hydroxylated rutile-type SnO2(110) with 4.7 μ1-OH and 4.7 μ2-OH per nm², reaction O-H* + MoF6 → O-MoF5* + HF, 1.29 nm² supercell | optB88-vdW//r2SCAN+rVV10 (remark: not checked against measurements; other bonds change too; sensitive to the slab's thickness) | ΔE_r for forming the adsorbed products from the non-interacting reactants -0.96 eV | reaction energy between isolated reactants and isolated products -0.31 eV | byproduct desorption energy, E_des 0.64 eV
W (110), bare, reaction [C3H4F3S]* + Hf(NMe2)4 → NMe2* + [C3H4F3S]Hf(NMe2)3 (Hf(NMe2)4 = tetrakis(dimethylamido)hafnium) at a full inhibitor layer of CF3C2H4SH (bound by CF3C2H4SH → C3H4SF3* + ½ H2; 6.1 per nm²), 1.48 nm² supercell, gas pressure 10 Pa | transition-state theory on optB88-vdW//r2SCAN+rVV10 (remark: not checked against measurements; an inhibitor lifts off the surface, over an unknown barrier; from a constrained structure, not a true saddle; with estimated vibrations) | base-10 logarithm of the unimolecular rate constant from the adsorbed state in s⁻¹ at 250 °C -85.4
Si-CH3-terminated amorphous SiO2 (4.1 groups per nm²), bis(cyclopentadienyl)ruthenium adsorbed, 1.45 nm² supercell | transition-state theory on rev-vdW-DF2//r2SCAN+rVV10 (remark: not checked against measurements; one patch of a glass that a learned potential made; the slab may have a lower form) | activation energy of non-dissociative desorption at 250 °C (Arrhenius) 0.37 eV | lg(k_des/s⁻¹), molecular desorption, T = 150 °C 11.8 | lg(k_des/s⁻¹), molecular desorption, T = 250 °C 12.6
non-crystalline RuO2 skin on Ru(0001) carrying 3.8 OH groups per nm² (native oxide of ruthenium, modelled), bis(ethylcyclopentadienyl)ruthenium adsorbed on a full inhibitor layer of pyridine (bound by pyridine → pyridine*; 1.9 per nm²), 1.57 nm² supercell | r2SCAN+rVV10 (remark: one patch of a glass that a learned potential made; the reference layer relaxed to a lower form) | minimum H(molecule)–Ru(surface) distance 2.90 Å | precursor Ru height relative to the top of the undisturbed layer (highest heavy atom) -1.2 Å | Bader net charge of the adsorbate 0.02 e
Mo (110), bare, reaction [O]* + MoOF4 → F* + [O]MoOF3* at a full inhibitor layer of acetic acid (bound by AcOH → C2H3O* + O* + ½ H2; 3.9 per nm²), 1.54 nm² supercell, gas pressure 10 Pa | transition-state theory on rev-vdW-DF2//r2SCAN+rVV10 (remark: not checked against measurements; the product can fall back, so it assumes a further step that takes 1 s; what leaves is a radical; with estimated vibrations) | log10(r_net / s⁻¹) per site at 250 °C, competing reactions neglected 0.9 | log10(r_net / s⁻¹) per site at 400 °C, competing reactions neglected -2.3 | log10(r_net / s⁻¹) per site at 550 °C, competing reactions neglected -4.3
clean TiN(100) surface, reaction [C8H17O3P]H* + MoCl5 → [C8H17O3P]MoCl4* + HCl at a full inhibitor layer of octylphosphonic acid (bound by OctPO3H2 → PC8H18O3* + ½ H2; 5.0 per nm²), less one molecule per cell,, 1.78 nm² supercell | rev-vdW-DF2//r2SCAN+rVV10 (remark: not checked against measurements) | ΔE_r for forming the adsorbed products from the non-interacting reactants -0.13 eV
a-Ta2O5 with a surface OH coverage of 4.7 per nm², reaction C2H5O* + H2 → EtOH + H* at a full inhibitor layer of ethanol (bound by EtOH + OH* → C2H5O* + H2O; 4.7 per nm²), 1.27 nm² supercell | ωB97M-V//r2SCAN+rVV10 (remark: r2SCAN+rVV10 missed its lab check on layers' densities and losses; one patch of a glass that a learned potential made; the slab has a lower form) | ΔE_r for forming the adsorbed products from the non-interacting reactants 1.28 eV | reaction energy between isolated reactants and isolated products 1.95 eV | byproduct desorption energy, E_des 0.67 eV
a-HfO2 with a surface OH coverage of 6.7 per nm², (cyclopentadienyl)tris(dimethylamido)hafnium adsorbed on a full inhibitor layer of 1,2,4-triazole (bound by triazole + OH* → C2H2N3* + H2O; 4.2 per nm²), 1.19 nm² supercell | HSE06-D3(BJ)//r2SCAN+rVV10 (remark: not checked against measurements; one patch of a glass that a learned potential made) | adsorption energy of the intact molecule, negative when bound -0.96 eV
wurtzite CoO(0001) with 5.7 bridging OH per nm² (a model of cobalt's native oxide), reaction Ru(EtCp)2 → C14H17Ru* + H* (by C-H scission, and then H2O leaves to the gas; Ru(EtCp)2 = bis(ethylcyclopentadienyl)ruthenium) at a full inhibitor layer of 3-hexyne (bound by hexyne + H* → C6H11*; 2.8 per nm²), 1.40 nm² cell, gas at 10 Pa | transition-state theory on r2SCAN+rVV10 (remark: not checked against measurements; from a constrained structure, not a true saddle; the highest top is that of the by-product's leaving; the true top may be higher; with estimated vibrations) | log10(r_net / s⁻¹) per site at 150 °C, competing reactions neglected -26.2 | log10(r_net / s⁻¹) per site at 250 °C, competing reactions neglected -21.4 | log10(r_net / s⁻¹) per site at 350 °C, competing reactions neglected -18.2
non-crystalline Si3N4 with 4.3 surface NH2 and 4.3 surface NH per square nanometer, reaction [C9H21NO3Si]H* + Hf(NMe2)4 → [C9H21NO3Si]Hf(NMe2)3* + HNMe2 (Hf(NMe2)4 = tetrakis(dimethylamido)hafnium) at a full inhibitor layer of (3-aminopropyl)triethoxysilane (bound by APTES → SiC9H22NO3* + H*; 1.7 per nm²), 1.16 nm² supercell | rev-vdW-DF2//r2SCAN+rVV10 (remark: not checked against measurements; an unconfirmed saddle; its edge-sharing tetrahedra may be unusually reactive; one patch of a glass that a learned potential made; the reference layer relaxed to a lower form; the slab has a lower form) | apparent barrier (transition state vs. separated reactants) 0.12 eV | ΔE‡ (from the adsorbed state) 0.91 eV
non-crystalline Al2O3 with an areal fluorine density of 7.2 atoms nm⁻², reaction Hf(OtBu)4 → Hf(OtBu)3* + OtBu* (Hf(OtBu)4 = tetrakis(tert-butoxo)hafnium), 2.22 nm² supercell, gas pressure 10 Pa | transition-state theory on optB88-vdW//r2SCAN+rVV10 (remark: r2SCAN+rVV10 missed its lab check on sticking probabilities; a higher saddle may lie on the way; an unconfirmed saddle; includes a rearrangement of the surface; one patch of a glass that a learned potential made; the slab has a lower form; with estimated vibrations) | Arrhenius activation energy of the surface reaction starting from the adsorbed state at 250 °C 0.24 eV | base-10 logarithm of the unimolecular rate constant from the adsorbed state in s⁻¹ at 250 °C 12.4
Ge(100)-(2×1), with one H on each dimer atom, reaction Ge-H* + HfCl4 → Ge-Cl* + HfHCl3, 1.28 nm² cell | optB88-vdW//r2SCAN+rVV10 (remark: r2SCAN+rVV10 missed its lab check on barriers) | ΔE‡ (from the adsorbed state) 1.10 eV | apparent barrier (transition state vs. separated reactants) 0.47 eV